{"compound": "hydroxyl-covered (0001) face of alpha-Al2O3 bearing 15.3 bridged OH groups per square nanometre", "system": "surface O atom (bonded to 2 Al, and to In of the adsorbate; level with the adsorbate-free surface's top heavy atom; one of 2 alike) beside the adsorbed product of the step O-H* + O-InMe2* → (O)2InMe* + CH4 (earlier: InMe3 binds at O-H and loses Me as CH4), surface coverage 0.73 nm⁻²", "method": "r²SCAN on r²SCAN+rVV10 geometries", "remark": "the product may have lower forms", "Bader effective charge of oxygen in the ground state [e]": -1.50, "Bader charge on core-ionised O, counting the hole's positive charge [e]": -0.87, "highest minus lowest initial-state O 1s core-level shift (CLS) among like atoms [eV]": 0.05}
{"compound": "monoclinic ZrO2", "space_group": "P21/c", "system": "Ir on Zr's site, charge -3, atom: O with 1 Ir at 2.07 Å and 3 Zr at 2.11 to 2.25 Å, 2.1 Å from the defect", "method": "r2SCAN meta-GGA", "ground-state partial charge on oxygen from Bader analysis [e]": -1.25, "Bader charge difference Δq of O (defective minus pristine crystal) [e]": 0.11}
{"compound": "hydroxylated m-HfO2(-111) with terminal and bridging OH coverages of 2.3 and 2.3 nm⁻²", "system": "surface O atom (bonded to 2 H and Hf; 0.2 Å above the adsorbate-free surface's top heavy atom) beside intact adsorbed Co(CO)3(NO), surface coverage 0.76 nm⁻²", "method": "r²SCAN on r²SCAN+rVV10 geometries", "remark": "a bond of the surface opens", "Bader effective charge of oxygen in the ground state [e]": -1.29, "Bader charge on core-ionised O, counting the hole's positive charge [e]": -1.05}